DFT results

[RPBE on r²SCAN+rVV10 geometries] single Pb atom on suspended single-layer 1H-WS2 with one V_S in the top face (remark: the same calculation in r2SCAN+rVV10 missed its lab check): binding energy (at its deepest site, against the free atom, positive if bound) = 1.98 eV, energy relative to the free atom (at the transition state for passing through) = 6.66 eV, energy relative to an adatom on the pristine sheet (at its deepest site) = -1.55 eV, energy relative to an adatom on the pristine sheet (at the transition state for passing through) = 7.09 eV
[rev-vdW-DF2] one Sc atom on a free-standing 1H-TaS2 sheet with an isolated Ta vacancy (remark: the same calculation in r2SCAN+rVV10 missed its lab check): binding energy (at its deepest site, against the free atom, positive if bound) = 9.99 eV, energy relative to bulk Sc (at its deepest site) = -5.87 eV, energy relative to an adatom on the pristine sheet (at its deepest site) = -3.58 eV